Calculated properties

compound & space group & system & observed & theory & remark & result \\
\hline
(10$\bar{1}$0) hexagonal Mg$_{3}$La$_{3}$Ir$_{2}$Au surface & P$\bar{6}$2m & 19.6 Å film & - & HISS & - & work function Φ 2.43 eV \\
monoclinic O$_{2}$I & P2$_{1}$/c & neutral vacancy on the I sublattice (4-fold site), 24-atom cell, O-rich & - & HSE06+D3(BJ) & doubtful: it includes the strain energy of another functional's geometry & formation energy 1.39 eV \\
trigonal In$_{4}$N$_{3}$P & P3m1 & neutral vacancy on the N sublattice (site 3 of 3), 32-atom cell, from the pure elements & - & PBEsol & - & formation energy 1.47 eV \\
α-cristobalite GeO2 & P41212 & (101) surface, 12.3 Å film & bulk GeO2 (amorphous): optical gap 5.63 eV & HSE06 & - & calculated bandgap 5.11 eV \\
TaBSe & R-3m & sheet, 1 layer & - & r2SCAN & - & D(E) averaged from about 0.2 eV below to about 0.2 eV above E$_{F}$ 0.181 states/eV per atom \\
RuZn4Cd2 & I4/mmm & - & - & PBEsol & - & bulk elastic modulus 108 GPa \\
LiSr4Fe3O12 & Im-3m & neutral Sr vacancy, 40-atom cell & - & PBEsol+DMFT & - & largest paramagnetic-state d-shell local moment at long times 2.691 μ_B; max. instantaneous d moment 3.014 μ_B \\
orthorhombic La$_{2}$Au$_{4}$AgGa$_{3}$ & C222 & Si replacing Ga (4-fold site), 1 in 9 & - & r2SCAN & - & unit-cell edge length a 6.379 Å; unit-cell parameter b 6.403 Å; cell parameter along the c axis 10.38 Å; average of the 4 shortest interatomic distances from the doping site 2.545 Å; volume change per atom -0.636 % \\
tetragonal UCuP$_{2}$ & I4/mmm & As replacing P (4-fold site), 12.5% As & - & PBEsol & - & unit-cell edge length a 3.752 Å; cell parameter along the c axis 18.20 Å; average of the 4 shortest interatomic distances from the doping site 2.463 Å; volume change per atom 1.658 % \\
trigonal Hf$_{2}$Zr$_{2}$S$_{5}$Se$_{3}$ & P3m1 & - & - & r²SCAN+D3(BJ) & - & unit-cell edge length a 3.694 Å; cell parameter along the c axis 23.95 Å \\
(001) orthorhombic Pd$_{6}$Al$_{5}$ surface & Immm & 19.3 Å film & - & HSE06 & - & work function Φ 4.78 eV \\
(001) monoclinic TiVO$_{4}$ surface & C2/m & 6.2 Å film & - & HSE06 & - & EA 5.31 eV \\
Ta2Mo & I4/mmm & (110) surface, 6.8 Å film & - & rMS-RPBEl & - & D(E) averaged from about 0.2 eV below to about 0.2 eV above E$_{F}$ 1.035 states/eV per atom \\
orthorhombic VRuFePt & Pmmm & neutral antisite vanadium on the Fe sublattice, 32-atom cell & - & r2SCAN & doubtful & D(E) averaged from about 0.4 eV below to about 0.4 eV above E$_{F}$ 0.695 states/eV per atom; spin polarization near the Fermi level -41.02 %; total magnetic moment per cell 13.52 μ_B; maximum spin magnetic moment on a single atom 3.160 μ_B \\
cubic calcium pyroniobate (Ca$_{2}$Nb$_{2}$O$_{7}$) & Fd$\bar{3}$m & Ag replacing Ca, 1 in 8 & - & GW (G0W0 from HSE06) & - & calculated energy of the lowest unoccupied state relative to the highest occupied state 2.560 eV \\
Sc6SiGe2Br6 & C2/m & - & - & vdW-DF-C09 & - & D(E) averaged from about 0.4 eV below to about 0.4 eV above E$_{F}$ 0.227 states/eV per atom \\
Y3C & - & (11-20) film, about 7 Å thick, with Lu for the outermost Y & - & PBEsol & - & calculated bandgap 0.00 eV \\
Sr2Ca2Zn3 & R-3m & (0001) surface, 8.8 Å film & - & HSE06 & doubtful: it includes the strain energy of another functional's geometry & surface formation energy 0.26 J/m² \\
(100) monoclinic Fe$_{5}$Ga surface & C2/m & 6.9 Å film & - & r2SCAN & - & net magnetization 2.30 μ_B/atom \\
(010) orthorhombic W$_{5}$Ag$_{3}$ surface & Immm & 11.3 Å film & - & PET-OMat-S (machine-learned potential) & - & surface formation energy 1.90 J/m² \\
Ti2Ni3 & C2/m & - & - & PBEsol & - & volume per atom 12.3 Å3/atom \\
(110) orthorhombic Sr$_{2}$ZnPAs surface & Cmc2$_{1}$ & 4.1 Å film & - & HISS & - & calculated bandgap 1.78 eV \\
CaPbBi2As2O12 & C2 & - & - & MS-PBEl & doubtful: it includes the strain energy of another functional's geometry & formation energy -1.22 eV/atom \\
rhombohedral MgSc$_{2}$GeO$_{6}$ & R3 & - & - & CAM-B3LYP & - & calculated largest energy gap near the Fermi level 9.511 eV; calculated energy of the lowest unoccupied state relative to the highest occupied state 9.511 eV \\